First-principles data

compound; space group; case; theory; remark; result; expt.
B2 MgSc; -; -; MACE-MPA-0 (machine-learned potential); -; "G_VRH 30.11 GPa; E_VRH 75.23 GPa; c11 68.63 GPa; c12 40.69 GPa; c44 50.02 GPa; νH 0.249"; -
MgB2; P6/mmm; on the lattice of HoB2; MACE-MPA-0 (machine-learned potential); -; "G_VRH 61.36 GPa; E_VRH 143.8 GPa; c11 283.3 GPa; c12 58.21 GPa; c13 -0.25 GPa; c33 93.19 GPa"; -
Ga3Al2As4Sb; R3m; -; GFN1-xTB (tight binding); -; "G_VRH 23.63 GPa; E_VRH 62.68 GPa"; -
hcp Cu; P6₃/mmc, hexagonal; -; EAM (force field); -; "G_VRH 45.05 GPa; E_VRH 122.3 GPa; c11 221.5 GPa; c12 127.5 GPa; c13 80.80 GPa; c33 265.0 GPa"; "Cu (Fm-3m): shear modulus 48.3 GPa (293 K, 99.9% purity); Cu (fcc, Fm-3m): Young's modulus 130 GPa (298 K)"
Zn₂SbI; P3m1, trigonal; -; LDA; doubtful; "G_VRH 12.39 GPa; E_VRH 33.25 GPa; c11 66.28 GPa; c12 44.48 GPa; c13 13.09 GPa; c33 52.65 GPa"; -
CuScO₂; P6₃/mmc, hexagonal; at the lattice parameters of CuGaO₂; PBE; -; "G_VRH 36.57 GPa; E_VRH 103.9 GPa; c11 294.2 GPa; c12 133.2 GPa; c13 163.0 GPa"; -
Pd2PtNi5; Cmmm; -; MACE-MPA-0 (machine-learned potential); -; "G_VRH 79.42 GPa; E_VRH 209.8 GPa"; -
Hg₃S₂Se; R3, rhombohedral; -; Stillinger-Weber (force field); -; "G_VRH 22.24 GPa; E_VRH 59.62 GPa; c11 93.76 GPa; c12 49.00 GPa; c13 44.29 GPa; c33 98.13 GPa"; -
AgLu2Ge2; P4/mbm; -; PET-OMat-S (machine-learned potential); -; "G_VRH 53.79 GPa; E_VRH 132.7 GPa; c11 132.2 GPa; c12 64.33 GPa; c13 47.86 GPa; c33 162.3 GPa"; -
wolframite-type ScNbO₄; P2/c, monoclinic; -; r2SCAN; -; "G_VRH 69.35 GPa; E_VRH 184.4 GPa; νH 0.330; speed of sound (longitudinal, polycrystalline) 7.542 km s⁻¹; polycrystalline transverse sound velocity 3.801 km s⁻¹"; -
BaPbSO₆; F-43m, cubic; -; MACE-MPA-0 (machine-learned potential); -; "G_VRH 14.19 GPa; E_VRH 37.07 GPa; c11 80.03 GPa; c12 7.73 GPa; c44 6.68 GPa; νH 0.306"; -
Pb₂FeNbO₆; Amm2, orthorhombic; -; PET-OMat-S (machine-learned potential); -; "G_VRH 35.42 GPa; E_VRH 94.68 GPa"; -
LaGa₂N₃; P-3m1, trigonal; -; PET-OMAD-S (machine-learned potential); -; "G_VRH 89.73 GPa; E_VRH 229.7 GPa; c11 358.5 GPa; c12 192.3 GPa; c13 -9.32 GPa; c33 503.3 GPa"; -
TaWMoP₃; P3m1, trigonal; -; PET-OMat-S (machine-learned potential); -; "G_VRH 136.9 GPa; E_VRH 338.1 GPa; c11 324.4 GPa; c12 117.5 GPa; c13 145.6 GPa; c33 489.6 GPa"; -
CaF2-type NiSi₂; -; -; GFN1-xTB (tight binding); -; "G_VRH 6.76 GPa; E_VRH 19.83 GPa; c11 98.09 GPa; c12 97.03 GPa; c44 20.07 GPa; νH 0.466"; -
FeAg3; Pm-3m; -; EAM (force field); not the ground state; "G_VRH 46.62 GPa; E_VRH 125.1 GPa; c11 169.0 GPa; c12 113.1 GPa; c44 65.69 GPa; νH 0.342"; -